Formula, Space group, Case, Method, Substitution energy [eV]
Hf4Co7Ge6, Im-3m, "La substituting for Hf, 1 in 8", PET-OMat-S (machine-learned potential), 1.31
ordered HfS0.75Se1.25, "P3m1, no. 156", "Sb_Se (site 4 of 5), substituted fraction x = 1/20", rVV10, 2.39
L12 CrPt3, Pm-3m, "Ag substituting for Cr, 1 in 8", PET-OMat-S (machine-learned potential), 1.03
Y2Pt3CuGa4, "C222, no. 21", "Lu_Y, substituted fraction x = 1/6", r2SCAN, 0.36
Rh, Fm-3m, "Gd substituting for Rh, 1 in 27", PBEsol, -0.43
stannite-type Cu2CdSnTe4, -, "Na_Cu, substituted fraction x = 1/8", PBEsol, -0.72
Al4Zr2C5, "R-3m, no. 166", "F_C (next to 3 Al and 3 Zr), substituted fraction x = 1/20", PET-MAD-S 1.6 (machine-learned potential), -3.08
Ag3AuSe2, I4132, "Sb substituting for Se, 1 in 8", PET-OMAD-S (machine-learned potential), 0.69